Calculated properties

[DFT (r2SCAN)] BeMgS2 [I-42d]: size of the Be NMR quadrupolar coupling CQ = 0.041 MHz, maximum beryllium nuclear quadrupole resonance (NQR) frequency = 0.020 MHz, EFG Vzz (S) = -2.87 ×10²¹ V/m², electric field gradient asymmetry η at the sulfur nucleus = 0.78, size of the S NMR quadrupolar coupling CQ = 4.82 MHz, maximum sulfur nuclear quadrupole resonance (NQR) frequency = 2.64 MHz
[r²SCAN+rVV10 shifted to the HSE06 gap] C4H11N2O6P [P21]: zero-frequency electronic refractive index = 1.56, ion-clamped dielectric constant = 2.43, index of refraction at 589 nm = 1.57, birefringence Δn at long wavelengths = 0.055, birefringence value (Δn) at λ = 589 nm = 0.059, Abbe value = 62
[DFT (r2SCAN)] apatite-type Sr5P3O12Br: average volume of strontium atoms by Bader partitioning = 16.8 Å³, average volume of phosphorus atoms by Bader partitioning = 2.8 Å³, average volume of oxygen atoms by Bader partitioning = 15.7 Å³, average volume of bromine atoms by Bader partitioning = 30.9 Å³
[r²SCAN+rVV10] Ga2GdCeI2 [P3m1]: 4s-projected electron count per Ga site in the occupied bands = 1.0, centre of gravity of the occupied Ga 4s states with respect to the Fermi energy = -6.63 eV, 4p-projected electron count per Ga site in the occupied bands = 2.3, centre of gravity of the occupied Ga 4p states with respect to the Fermi energy = -2.45 eV, 5p-projected electron count per I site in the occupied bands = 5.2, centre of gravity of the occupied I 5p states with respect to the Fermi energy = -3.77 eV
[r²SCAN+U shifted to the HSE06 gap] Cs2CrH4F10 [P21/c]: real part of the refractive index for E ∥ c at 589 nm = 1.43, nb(589 nm) = 1.48, n(589 nm) for E ⊥ bc = 1.51
[DFT (r2SCAN)] HfCo2Au [P4/mmm]: total magnetic moment per atom = 0.23 Bohr magnetons per atom
[DFT (r2SCAN)] Al3Ni2CoZr3 [P-62m]: single-crystal elastic constant C11 = 230 GPa, single-crystal elastic constant C12 = 86.2 GPa, single-crystal elastic constant C13 = 133 GPa, single-crystal elastic constant C33 = 176 GPa, single-crystal elastic constant C44 = 91.7 GPa
[r²SCAN+rVV10] Ba4SbP2 [I-42d]: nearest-neighbour Ba–P distance = 3.23 Å, nearest-neighbour Ba–Sb distance = 3.41 Å